compound; system; theory; maximum Ir-C bond length within the adsorbate [Å]; maximum C–C bond distance in the adsorbate [Å]; maximum Ir-O bond length within the adsorbate [Å]; maximum C-O bond length within the adsorbate [Å]
Ir(C2H4)2(2,4-pentanedionate) adsorbed on Ir(211) with a precoverage of 7.7 NH per nm²; 1.82 nm² cell, acac: acetylacetonate; rev-vdW-DF2; 2.13; 1.51; 2.30; 1.29